DFT results

We ran PBEsol on Pd2Ag2Ca3Sr (P-4m2) (remark: doubtful) and found that its ΔE_mix vs. P4/mmm SrCa3Pd4 and P4/mmm SrCa3Ag4 is -7.625 meV/atom.

When PdAg3Ca3Sr (Pmm2) is calculated with PBEsol (remark: doubtful), the ΔE_mix vs. P4/mmm SrCa3Pd4 and P4/mmm SrCa3Ag4 is -4.050 meV/atom.

We ran r²SCAN on Pd3AgCa3Sr (Pmm2) (remark: doubtful) and found that its ΔE_mix vs. P4/mmm SrCa3Pd4 and P4/mmm SrCa3Ag4 is -12.40 meV/atom.